Calculated properties

Formula	Symmetry	Case	Method	Remark	Result
trivanadium tetrasulfide	P63/m	-	GGA-PBEsol	-	formation energy -1.14 eV atom⁻¹
ordered Hf0.5Zr0.5Ge	R-3m	neutral Zr antisite on the Hf site, pure-element reservoirs, 28-atom supercell	rev-vdW-DF2	doubtful: it includes the strain energy of another functional's geometry	defect formation enthalpy ΔHf -0.32 eV